Simulation summary

Calculations on NaLaCo$_2$O$_5$ (P2$_1$/m) with r2SCAN yield a calculated minimum direct energy gap of 1.81 eV.